amorphous SiO2 with a surface OH density of 4.1 nm⁻², band of the Hf-Cl stretch of Cl bonded to Hf (mixed with the torsion of OH bonded to Si; one mode per cell) at the reacting site after the step O-H* + HfCl4 → O-HfCl3* + HCl, cell covering 1.5 square nanometres
functional: rev-vdW-DF2
remark: one small patch, and a learned potential made the glass; the product may have lower forms
average length of the stretching bonds: 2.314 Å

Cu native-oxide surrogate, Cu2O(100) with 5.6 bridging OH per square nanometer, reaction [C4H9S]* + MoCl5 → Cl* + [C4H9S]MoCl4 at a full inhibitor layer of butanethiol (bound by BuSH + OH* → C4H9S* + H2O; 5.6 per nm²), 1.43 nm² slab cell, gas phase at 10 Pa
functional: transition-state theory on optB88-vdW//r2SCAN+rVV10
remark: not checked against measurements; a higher saddle may lie on the way; a surface atom is drawn up, over an unknown barrier; from a constrained structure, not a true saddle; includes a rearrangement of the surface; other bonds change too; the top may be a constrained point on the way into the layer; with estimated vibrations
log10 of the reverse rate constant in s⁻¹ at 400 °C: 5.9

Fe in place of Ti paired with a vacancy of O at the head-to-tail 90° domain wall on (101) in tetragonal PbTiO3, charge +1, defect at (0.5, 0.5, 0.5) and (0.5, 0.5, 0) of the non-polar parent's cell, one defect per 89 Å² of wall
functional: PBEsol on r2SCAN+rVV10 geometries
remark: not checked against measurements; a lower bound
domain-wall motion barrier without the defect, for the same wall area: 0.047 eV

splitting of chemisorbed HN(CH3)2 into adsorbed N(CH3)2 and a hydrogen adatom on Al-terminated RuAl(100)
functional: harmonic transition-state theory on optB88-vdW//rev-vdW-DF2
remark: the same calculation in rev-vdW-DF2 missed its lab check on barriers
log10 of the forward rate coefficient in s⁻¹ at 200 °C: 5.0
log10 of the forward rate coefficient in s⁻¹ at 300 °C: 6.5
log10 of the forward rate coefficient in s⁻¹ at 400 °C: 7.5
base-10 logarithm of the per-site reverse rate constant in s⁻¹ at 300 °C and unit coverages: 3.4
common logarithm of the reaction probability per molecule striking the surface from the gas at 300 °C: -1.0

SiHCl3 adsorbed on fluorinated wurtzite ZnO(10-10), with 11.9 F per nm², coverage 0.75 per nm², reacted: split into SiHCl2 (on O) and Cl (on Zn), 1 Si-Cl bond opened
functional: HSE06-D3//r2SCAN+rVV10
remark: not checked against measurements; the surface is metastable, as it has a lower form; other products may be lower
adsorption energy of the reacted state relative to the gas-phase molecule (negative if exothermic): -1.81 eV

gas-phase reaction BH2N(C(CH3)(NCH3))(CH3) → BH2N(C(CH3)(N))(CH3) + CH3
functional: r2SCAN-D4//PBE0-D3(BJ)
remark: not checked against measurements
Δ_rH(298 K): 292.8 kJ mol⁻¹

amorphous indium gallium zinc oxide with an atomic ratio of In:Ga:Zn = 1:4:1, O atom (bonded to 1 Ga and 3 Zn; 3.55 Å from the defect) at an O vacancy holding one H (charge +1; as H on metal; the missing O was bonded to 3 Ga; nearest metals Ga at 1.8 Å, Ga at 2.0 Å, Ga at 2.2 Å, Ga at 3.1 Å and Zn at 3.1 Å)
functional: r²SCAN
remark: not checked against measurements; a learned potential made the glass; without the cell's charged background, about 0.2 eV higher per unit of positive charge; with the core hole its sign may differ
ΔE_B(O 1s, initial state) with respect to the pristine-film O average: 0.24 eV
defect-induced initial-state shift in the O 1s binding energy of the same atom: 0.20 eV

amorphous WO3, OH coverage 4.1 nm⁻² (native WOx model), reaction O-H* + MoO2Cl2 → O-MoO2Cl* + HCl, cell footprint 1.46 nm²
functional: optB88-vdW//r2SCAN+rVV10
remark: not checked against measurements; one patch of a glass that a learned potential made; other bonds change too
reaction energy from the separated reactants to the adsorbed products: -0.47 eV
reaction energy to the fully separated products, referenced to the separated reactants: -0.04 eV
ΔE_des (gaseous product): 0.43 eV

β-Si3N4(0001) with 6.0 NH2 and 6.0 NH per nm², recoil ejection of NH from the surface, kick along the outward normal to the group NH as a whole, which has 2 N-Si bonds to the surface and whose N lies 2.35 Å below the highest atom, 1.50 nm² cell at 0 K
functional: r²SCAN
remark: not checked against measurements
energy cost of removing a neutral NH group with both fragment and surface held rigid: 7.41 eV

clean Mo(110), reaction MoO2Cl2 → MoO2Cl* + Cl* at a full inhibitor layer of pyrrole (bound by pyrrole → C4H4N* + ½ H2; 4.6 per nm²), cell footprint 1.54 nm²
functional: optB88-vdW//r2SCAN+rVV10
remark: not checked against measurements; the inhibitors move aside, over an unknown barrier; the top may be a constrained point on the way into the layer
apparent barrier (transition state vs. separated reactants): -0.54 eV

gas-phase dissociative electron attachment e⁻ + PdH(acac) → PdH + acac⁻, acac: acetylacetonato
functional: B2GP-PLYP-D3(BJ)//ωB97X-D3(BJ)
remark: not checked against measurements
0 K thermochemical threshold energy: -0.10 eV

the gas-phase dissociative ionization e⁻ + GeI → Ge + I⁺ + 2 e⁻
functional: ωB97M-V//ωB97X-D3(BJ)
remark: not checked against measurements; an atom's spin-orbit lowering may be too small
0 K thermochemical threshold energy: 13.10 eV